A Zn atom (bonded to 4 O; 3.82 Å from the defect) at interstitial H (charge -1; as H on metal; nearest metals In at 1.8 Å, Ga at 3.0 Å, Ga at 3.0 Å, In at 3.0 Å and Zn at 3.1 Å) in amorphous InGaZnO4 of low density (4.75 g/cm³) was studied in LAK on r2SCAN geometries (remark: such values missed their lab check; a learned potential made the glass; usually not the lowest form at this charge; the sign means little, as η is near 1), where its ⁶⁷Zn NMR quadrupolar coupling parameter C_Q equals 25.2 MHz.